First-principles data

Si(111) [Fd-3m] covered by Na2Te(111) [Fm-3m] | r²SCAN+rVV10 with HSE06 band edges | valence band discontinuity ΔEv (positive if higher in Na2Te): -1.12 eV | conduction band discontinuity ΔEc (positive if higher in Na2Te): 0.483 eV